DFT results

We ran mBEEF on MgGaB4 (space group P6/mmm) and found that its formation energy per atom is 0.1 eV atom⁻¹. When SrAu2Ga2 (space group P4/nmm) is calculated with PBEsol+D3(BJ), the atomic volume is 20 Å3/atom. When HNiSe2 (space group Pmn21) is calculated with r2SCAN+rVV10, the reflectance (589 nm) is 44.20 %, the refractive index at a wavelength of 589 nm is 2.698, the 589 nm extinction coefficient is 2.380, the refractive index at a wavelength of 193 nm is 1.587 and the 193 nm extinction coefficient is 0.890. When CuMn3Ag2 (space group Pm) is calculated with PET-OMat-S (machine-learned potential) (remark: doubtful), the formation energy per atom is 0.3 eV atom⁻¹.